Simulation summary

Formula  Space group  Method  Result
Pd6Cu2Ga  #69  r2SCAN meta-GGA  bare intraband plasma frequency ħω_p 5.85 eV; smallest principal value of unscreened ħω_p 5.66 eV; −ε_1/ε_2 at 633 nm 0.55; percentage of solar radiation absorbed by an opaque slab 34 %; luminous transmittance of a 10 nm thick film 29 %; spectral width of the indefinite-permittivity range 0.00 eV
WCrIr6  P4/mmm  r2SCAN meta-GGA  m(W) 0.18 μ_B; m(Cr) 2.63 μ_B
MgAg3Al2  #194  r2SCAN meta-GGA  ε_2^inter(0.5 eV) 74; ε_2^inter(0.75 eV) 75; ε_2^inter(1 eV) 47; ε_2^inter(1.25 eV) 24; ε_2^inter(1.5 eV) 21; ε_2^inter(2 eV) 19
BaIn6  Cmcm  r2SCAN meta-GGA  mean net atomic charge of Ba from Bader analysis 1.23 e; mean net atomic charge of In from Bader analysis -0.21 e
Rb2Li2CeTe4  #12  HSE06 hybrid DFT  calculated E_g (direct) 1.52 eV; calculated fundamental gap including spin–orbit effects 1.04 eV; calculated minimum vertical band gap in the presence of SOC 1.30 eV
Hf3Ir2Au3  #189  r2SCAN meta-GGA  C_abs/V of a small sphere in water (400–700 nm) 15 μm²/μm³; C_abs/V of a small sphere in water (700–1350 nm) 5.1 μm²/μm³
NiFe2I6Br2  #147  HSE06 hybrid DFT  maximum absolute local magnetic moment on Fe (atomic-sphere integration) 3.80 μ_B; maximum absolute local magnetic moment on Ni (atomic-sphere integration) 1.50 μ_B; maximum absolute local magnetic moment on Br (atomic-sphere integration) 0.18 μ_B
SnC2O4  C2/c  GW (G₀W₀@r2SCAN)  calculated band gap 5.2 eV
K3NiO2  #136  r2SCAN meta-GGA  density of states effective mass for electrons 5.2 mₑ; N_c at room temperature 3e+20 per cm³; gap to the next-higher conduction band in the same spin channel 0.00 eV; opposite-spin CB edge relative to the overall CB minimum 0.55 eV; m_h* 31 mₑ; density of states effective mass of holes 21 mₑ
Pd5Ag2Zn  #139  r2SCAN meta-GGA  ρλ along the worst axis 11.8 ×10⁻¹⁶ Ω m²
MnCoCuGa  #216  r2SCAN meta-GGA  Mn 3d electron count per atom (filled states) 5.7; mean energy of the filled manganese 3d states measured from the Fermi level -2.88 eV; Co 3d electron count per atom (filled states) 7.8; mean energy of the filled cobalt 3d states measured from the Fermi level -2.49 eV; Cu 3d electron count per atom (filled states) 9.7; mean energy of the filled copper 3d states measured from the Fermi level -3.93 eV
Zr4InPN2  P-6m2  r2SCAN meta-GGA  ⟨ε_2^inter⟩ (800–2500 nm) 36